Calculated properties

monoclinic Cr2Ti2HfZrN6 [C2, No. 5] by DFT-r2SCAN => electronic density of states near the Fermi level (within about 0.4 eV) 0.330 states/eV per atom, spin polarization P close to the Fermi level -14.00 %, largest single-site spin moment (m_max) 2.808 μB
Cu2InAlO4 [P-3m1] by DFT-PBE => lattice parameter along the a axis 3.105 Å, lattice parameter c 11.65 Å
rhombohedral InGaNAs [R3m, No. 160] by PET-OMat-S (machine-learned potential) => Hill-averaged shear modulus GH 14.72 GPa, VRH Young's modulus 41.13 GPa, single-crystal elastic constant C11 70.56 GPa, single-crystal elastic constant C12 53.38 GPa, single-crystal elastic constant C13 61.61 GPa, single-crystal elastic constant C33 143.5 GPa
trigonal Al2BAs3 [P3m1, No. 156], Ge_B defect (site 2 of 2), 1 in 6 by SevenNet-l3i5 (machine-learned potential) => substitution energy -1.38 eV
trigonal TiMoCN [P3m1, No. 156], Si_C defect (site 2 of 2), 1 in 8 by DFT-r2SCAN => substitution energy 2.31 eV
orthorhombic ZrTa4C5(010) [Immm, No. 71], 4.5 Å film by DFT-PBE => surface energy 1.74 J/m^2
wurtzite InN [P63mc], (11-20) surface, 5.3 Å film by MACE-MPA-0 (machine-learned potential) => surface energy 1.38 J/m^2
trigonal Ge2SbBiSe5 [P3m1, No. 156], 2D slab, 1 layer by DFT (LDA) (remark: doubtful) => electron affinity χ 4.76 eV
TaIrSi2 [Pmn21], (100) surface, 4.1 Å film by DFT-PBEsol => ionisation energy 4.84 eV
ReO3-type WO3, neutral H_i defect, 32-atom cell by DFT-r2SCAN => total magnetic moment per cell 1 μB, largest single-site spin moment (m_max) 0.383 μB
rhombohedral Li2AgIn2 [R3m, No. 160], neutral Li_Ag defect, 35-atom cell, from the pure elements by DFT-PBE => E_form -0.33 eV
trigonal ZrTi2N3 [P-3m1, No. 164], neutral V_Zr defect, 24-atom cell by DFT-PBEsol => electronic density of states near the Fermi level (within about 0.4 eV) 0.351 states/eV per atom